Sn at the Σ11 (113)[1-10] symmetric tilt grain boundary in fcc Rh, substituting for Rh, 1.19 solute atoms per nm² by r2SCAN + Landauer transport (remark: this method missed its lab check on pure metals' clean boundaries; may not be converged) -> solute-induced increase in specific grain boundary resistance 0.072 fΩ m², resistance-area product 0.266 fΩ m², mean probability of electron backscattering at the interface 38.6 %, specific Landauer conductance (per unit area) 1.450 ×10¹⁵ S/m²
O at the Σ5 (310)[001] symmetric tilt grain boundary in fcc Ir, interstitial, 1.07 solute atoms per nm² by PBEsol + Landauer transport (remark: the same calculation in r2SCAN missed its lab check on pure metals' clean boundaries; may not be converged) -> solute-induced increase in specific grain boundary resistance -0.050 fΩ m²
Σ3 (111)[1-10] symmetric tilt grain boundary of CsCl-structured RuAl with substitutional Mg on Al sites, 1.62 solute atoms per nm² by r2SCAN + Landauer transport (remark: this method missed its lab check on pure metals' clean boundaries; may not be converged) -> solute-induced increase in specific grain boundary resistance -0.12 fΩ m², resistance-area product 1.38 fΩ m², mean probability of electron backscattering at the interface 65.7 %, specific Landauer conductance (per unit area) 0.4759 ×10¹⁵ S/m²
Mg at the Σ7(321)[-111] symmetric tilt GB in bcc Mo, substituting for Mo, 2.69 solute atoms per nm² by r2SCAN + Landauer transport (remark: this method missed its lab check on pure metals' clean boundaries; may not be converged) -> solute-induced increase in specific grain boundary resistance 0.201 fΩ m², resistance-area product 0.967 fΩ m², mean probability of electron backscattering at the interface 53.5 %, specific Landauer conductance (per unit area) 0.5535 ×10¹⁵ S/m²
Co in the Σ17 (410)[001] symmetrical tilt grain boundary of fcc Cu, substituting for Cu, 3.79 solute atoms per nm² by r2SCAN + Landauer transport (remark: this method missed its lab check on pure metals' clean boundaries; the functionals differ widely on the added resistance; what a magnetic solute adds depends strongly on the functional; may not be converged) -> solute-induced increase in specific grain boundary resistance 0.031 fΩ m², resistance-area product 0.160 fΩ m², mean probability of electron backscattering at the interface 15.4 %, specific Landauer conductance (per unit area) 0.9606 ×10¹⁵ S/m²
Ti-doped Σ9 (114)[1-10] symmetric tilt grain boundary in bcc W, substituting for W, 4.69 solute atoms per nm² by LAK + Landauer transport (remark: the same calculation in r2SCAN missed its lab check on pure metals' clean boundaries; may not be converged) -> solute-induced increase in specific grain boundary resistance -0.030 fΩ m², resistance-area product 1.51 fΩ m², mean probability of electron backscattering at the interface 53.6 %, specific Landauer conductance (per unit area) 0.3549 ×10¹⁵ S/m²
Mn at the (11-24)[1-100] symmetric tilt grain boundary in hcp Ru, substituting for Ru, 1.55 solute atoms per nm² by PBEsol + Landauer transport (remark: the same calculation in r2SCAN missed its lab check on pure metals' clean boundaries; what a magnetic solute adds depends strongly on the functional; may not be converged) -> solute-induced increase in specific grain boundary resistance -0.034 fΩ m², resistance-area product 0.707 fΩ m², mean probability of electron backscattering at the interface 55.4 %, specific Landauer conductance (per unit area) 0.7829 ×10¹⁵ S/m²
substitutional Mn on the Ni site of the Σ9(221)[1-10] symmetric tilt grain boundary in CsCl-type NiAl, 4.06 solute atoms per nm² by r2SCAN + Landauer transport (remark: this method missed its lab check on pure metals' clean boundaries; a lower structure may exist; the functionals differ widely on the added resistance; what a magnetic solute adds depends strongly on the functional; may not be converged) -> solute-induced increase in specific grain boundary resistance 0.12 fΩ m², resistance-area product 1.24 fΩ m², mean probability of electron backscattering at the interface 56.7 %, specific Landauer conductance (per unit area) 0.4588 ×10¹⁵ S/m²
Zn substituting for Cu at the Σ5 (310)[001] symmetric tilt grain boundary in θ-CuAl2, 2.2 solute atoms per nm² by r2SCAN + Landauer transport (remark: this method missed its lab check on pure metals' clean boundaries; may include another fault beside the boundary; the solute hardly binds there; the solute's site lies off the boundary plane; may not be converged) -> solute-induced increase in specific grain boundary resistance 0.032 fΩ m², resistance-area product 0.535 fΩ m², mean probability of electron backscattering at the interface 33.1 %, specific Landauer conductance (per unit area) 0.6190 ×10¹⁵ S/m²
Cl substituting for Si at the (101) twin boundary in C54 TiSi2, 1.24 solute atoms per nm², with a the shortest axis and c the longest by LAK + Landauer transport (remark: the same calculation in r2SCAN missed its lab check on pure metals' clean boundaries; the solute hardly binds there; the solute's site lies off the boundary plane; may not be converged) -> solute-induced increase in specific grain boundary resistance 0.147 fΩ m², resistance-area product 1.11 fΩ m², mean probability of electron backscattering at the interface 41.8 %, specific Landauer conductance (per unit area) 0.3762 ×10¹⁵ S/m²
Mo substituting for Al at the Σ3 (112)[1-10] symmetric tilt grain boundary of L1₂ Al3Sc, 0.61 solute atoms per nm² by r2SCAN + Landauer transport (remark: this method missed its lab check on pure metals' clean boundaries; may not be converged) -> solute-induced increase in specific grain boundary resistance -0.030 fΩ m², resistance-area product 1.74 fΩ m², mean probability of electron backscattering at the interface 49.5 %, specific Landauer conductance (per unit area) 0.2839 ×10¹⁵ S/m²
Sn on the Si site at the (011) twin boundary in MnP-type NiSi, 3.01 solute atoms per nm² by LAK + Landauer transport (remark: the same calculation in r2SCAN missed its lab check on pure metals' clean boundaries; may not be converged) -> solute-induced increase in specific grain boundary resistance 0.23 fΩ m², resistance-area product 2.12 fΩ m², mean probability of electron backscattering at the interface 54.2 %, specific Landauer conductance (per unit area) 0.2561 ×10¹⁵ S/m²